{"compound": "SiO₂(101) (α-cristobalite, single SiOH: 4.9 nm⁻²)", "system": "O atom (in a molecule with no bond to the surface; bonded to C and Si; accepting an H bond from O; one of 2 alike) of intact adsorbed SiHMe(OEt)2, coverage 0.61 per nm²", "method": "r2SCAN+rVV10", "bond length O-C [Å]": 1.45, "bond length O-Si [Å]": 1.65, "hydrogen-bond length from H to its acceptor (accepted from O) [Å]": 1.80, "height above the adsorbate-free surface's top heavy atom [Å]": 1.6}